DFT results

diffusion of the pair of substitutional Ge and a vacancy on Al sites along the Σ3 (112)[1-10] symmetric tilt grain boundary in L12 Al3Sc
functional: PBEsol
remark: not checked against measurements
segregation energy referenced to the identical defect in bulk Al₃Sc (negative values favor segregation): -0.81 eV